Simulation summary

Calculations on Pd₃SnTe₆ [R3m] with MACE-MPA-0 (machine-learned potential) yield a min. optical phonon freq. at Γ (imag. as negative) of 19.77 cm-1.

With PET-OMat-S+D3(BJ) (machine-learned potential), we obtain for Al₂ScCu₃Se₆ [C2] a min. optical phonon freq. at Γ (imag. as negative) of 36.32 cm-1.

Calculations on AlNaSi [P4/nmm] (under biaxial strain of +2% in the (001) plane) with DFT-PBEsol yield a min. optical phonon freq. at Γ (imag. as negative) of 102.5 cm-1.

Calculations on FeIrCaP₂ [I-4m2] with DFT-r2SCAN yield a min. optical phonon freq. at Γ (imag. as negative) of 145.9 cm-1.

Calculations on Al₅Cu₆W [Cmmm] with PET-MAD-S 1.6 (machine-learned potential) yield a min. optical phonon freq. at Γ (imag. as negative) of 64.23 cm-1.

With rigid-ion Morse (force field), we obtain for SnBaLi₂O₄ [I-42m] a min. optical phonon freq. at Γ (imag. as negative) of 127.8 cm-1.

Calculations on NaC₉H₇O₇ [P-1] (-1% uniaxial strain parallel to [001]) with r²SCAN+D3(BJ) yield a min. optical phonon freq. at Γ (imag. as negative) of 56.49 cm-1, a mean electronic dielectric constant ε∞ of 2.681 and a direction-averaged n(0) of 1.637.

With DFT-PBEsol, we obtain for CaIr2Sn7 [I4/mmm] a min. optical phonon freq. at Γ (imag. as negative) of 44.70 cm-1.

With PET-MAD-S 1.6 (machine-learned potential), we obtain for SnZnCu₂Se₂Te₂ [C2] a min. optical phonon freq. at Γ (imag. as negative) of 58.45 cm-1.

Calculations on ZrSc3N4 [Pm-3m] with PET-MAD-S 1.6 (machine-learned potential) yield a min. optical phonon freq. at Γ (imag. as negative) of 219.6 cm-1.

Calculations on LiBSe₂ [I-42d] with DFT-PBEsol yield a min. optical phonon freq. at Γ (imag. as negative) of 84.65 cm-1, an onset energy of strong light absorption (abs. coeff. 10/μm) of 3.706 eV, a reflectance at 589 nm of 22.94 %, a refractive index at 589 nm of 2.839, a 589 nm extinction coefficient of 0.000 and a refractive index at 193 nm of 2.292.

Calculations on Au6Ni5 [Immm] with MACE-MPA-0 (machine-learned potential) yield a min. optical phonon freq. at Γ (imag. as negative) of 41.87 cm-1.

With DFT-PBEsol, we obtain for Nb₂Ta₃C₅ [Immm] a min. optical phonon freq. at Γ (imag. as negative) of 110.4 cm-1.

Calculations on Zn₃Pd₂Y [P6/mmm] with PET-OMAD-S (machine-learned potential) yield a min. optical phonon freq. at Γ (imag. as negative) of 81.73 cm-1.

With GFN1-xTB (tight binding), we obtain for Ga₄P₃Bi [I-42m] a min. optical phonon freq. at Γ (imag. as negative) of 57.83 cm-1.

With DFT-PBEsol, we obtain for MoNbC₂ [P-6m2] a min. optical phonon freq. at Γ (imag. as negative) of 188.3 cm-1.

With PET-OMat-S (machine-learned potential), we obtain for Ag₇Ni₃ [C2/m] a min. optical phonon freq. at Γ (imag. as negative) of 53.53 cm-1.

With EAM (force field), we obtain for Co3Ni7 [Amm2] a min. optical phonon freq. at Γ (imag. as negative) of 116.7 cm-1.

Calculations on Al₂TeS [P4/mmm] with PET-OMat-S (machine-learned potential) yield a min. optical phonon freq. at Γ (imag. as negative) of -175.1 cm-1.

Calculations on Rb₂TeCl₄Br₂ [I4/mmm] with optB88-vdW yield a min. optical phonon freq. at Γ (imag. as negative) of -28.45 cm-1.

Calculations on Ti4Ir2Co [R-3m] with PET-OMat-S (machine-learned potential) yield a min. optical phonon freq. at Γ (imag. as negative) of 87.37 cm-1.

Calculations on AgCd2InSe4 [Cm] with PET-MAD-S 1.6 (machine-learned potential) yield a min. optical phonon freq. at Γ (imag. as negative) of 17.73 cm-1.

With PET-OMAD-S (machine-learned potential), we obtain for ZnCu₂IrSc₄ [R-3m] a min. optical phonon freq. at Γ (imag. as negative) of 82.27 cm-1.

With r²SCAN+D3(BJ), we obtain for C₇H₁₀O₅ [P2₁] a min. optical phonon freq. at Γ (imag. as negative) of 47.31 cm-1.